{"compound": "Ru₂SrSi₂", "space_group": "I4/mmm", "system": "treated as non-magnetic", "method": "DFT-PBE", "V/N [Å^3/atom]": 18}
{"compound": "CoLa₄LiO₈", "space_group": "C2/m", "method": "r2SCAN+U", "V/N [Å^3/atom]": 13}
{"compound": "Rh3Zn", "space_group": "Pm-3m", "method": "DFT (r2SCAN)", "net magnetization [μB per atom]": 0.0}
{"compound": "Sn₂Rb₂O₃", "space_group": "R-3m", "method": "an optimally tuned hybrid with spin-orbit coupling", "computed band gap Eg [eV]": 2.3}